First-principles data

N on O's site near the interface of SiO2 on the polar faces of GaN, 2.6 Å into the amorphous SiO2 from interface 2, the N face, (000-1), of GaN against SiO2, at a site bonded to 2 Si / r2SCAN meta-GGA (remark: one site in one model; includes a wider rearrangement of the stack; not converged with the cell's size; the same calculation in HSE06 missed its lab check) / +2/+1 CTL relative to the GaN VBM: 0.05 eV
clean W(110) single-crystal surface, ordered monolayer of the phosphonic acid C11H26NO3P (R-PO(OH)2 → RPO3H* + ½ H2, R = 11-aminoundecyl) / optB88-vdW on rev-vdW-DF2 geometries (remark: not checked against measurements; a small difference, which magnifies errors) / reaction energy per additional molecule as coverage goes from 3.54 to 4.04 nm⁻² (negative if favourable): -3.9 eV / reaction energy per additional molecule as coverage goes from 4.04 to 4.72 nm⁻² (negative if favourable): -5.6 eV